DFT results

* clean Mo(110) surface, surface Mo atom (bonded to 10 Mo, and to C and W of the adsorbate; level with the adsorbate-free surface's top heavy atom) beside the adsorbed product of the step W(CO)6 → W(CO)5* + CO*, 0.89 nm⁻² coverage: RPBE ΔSCF on r2SCAN+rVV10 geometries (remark: its lab check passed, but had no case like this; the product may have lower forms) BE(Mo 3d5/2) relative to the Fermi edge with single-line experimental calibration 227.68 eV, Mo 3d5/2 binding energy shift relative to the substrate peak -0.22 eV